single Au adatom on Au(111) at −1.5% biaxial strain by r2SCAN+rVV10 -> shortest distance to an Au atom at the most stable adsorption site 2.69 Å, elevation above the unadsorbed surface's outermost atom at the energetically lowest site 2.04 Å, net atomic charge from Bader analysis at the most stable site -0.08 e, adatom spin moment magnitude (Hirshfeld) at the preferred adsorption site 0.00 μB, hcp−fcc hollow-site energy difference 0.019 eV
single Cu adatom on a 1-ML pseudomorphic Au overlayer on Ru(0001) by r2SCAN+rVV10 (remark: the added element's arrangement is assumed) -> shortest distance to an Au atom at the most stable adsorption site 2.53 Å, elevation above the unadsorbed surface's outermost atom at the energetically lowest site 1.97 Å, net atomic charge from Bader analysis at the most stable site 0.29 e, adatom spin moment magnitude (Hirshfeld) at the preferred adsorption site 0.00 μB, hcp−fcc hollow-site energy difference 0.029 eV